First-principles data

[DD-PBE0 on HSE06 geometries] baddeleyite-type HfO₂, complex of scandium incorporated on the hafnium sublattice and a vacant oxygen site, charge +2, spin 1/2, on the O site with 3 Hf at a mean 2.08 Å, about C1 symmetry, nucleus: Hf with 6 O at 2.02 to 2.22 Å, 3.61 Å from the atom with the most spin: atomic spin population (Voronoi partitioning) = -0.001 electrons
[PBEsol on HSE06 geometries] beta-Si₃N₄, complex of aluminum incorporated on the silicon sublattice and hafnium incorporated on the silicon sublattice, charge 0, spin 1/2, about Cs symmetry, nucleus: Si with 4 N at 1.73 to 1.75 Å, 3.26 Å from the atom with the most spin, mean of 2 alike: atomic spin population (Voronoi partitioning) = 0.001 electrons
[DFT-HSE06] ordered Hf₀.₅Zr₀.₅O₂ (space group Pc), complex of gallium incorporated on the hafnium sublattice and interstitial hydrogen, polar orthorhombic phase, Hf and Zr in alternate (001) planes, charge +1, spin 1/2, about C1 symmetry, nucleus: Hf with 7 O at 2.02 to 2.23 Å, 2.02 Å from the atom with the most spin (remark: a lower, rearranged state exists): atomic spin population (Voronoi partitioning) = -0.018 electrons, Ns↑ − Ns↓ in the atom's PAW sphere = -0.001 electrons, p-orbital spin population in the atom's PAW sphere = -0.001 electrons, atomic d spin population ρd (PAW sphere) = -0.018 electrons
[r2SCAN on HSE06 geometries] wurtzite GaN, complex of aluminum incorporated on the gallium sublattice and manganese incorporated on the gallium sublattice, charge +1, spin 3/2, about C1 symmetry, nucleus: Mn with 4 N at 1.87 to 1.93 Å, part of the defect and with the most spin: atomic spin population (Voronoi partitioning) = 2.905 electrons